First-principles data

HgSnBiSb [I212121, no. 24] by LDA -> volume 34.7 Å³/atom